Simulation summary

crystal, symmetry, method, plasma frequency [eV], rms Fermi velocity [×10⁵ m/s], resistivity times mean free path [×10⁻¹⁶ Ω m²], lowest plasma frequency [eV], highest plasma frequency [eV], resistivity times mean free path along best axis [×10⁻¹⁶ Ω m²]
SrCa5Zn6, No. 65, r2SCAN, 5.01, 6.24, 13.3, 4.52, 5.46, 11.6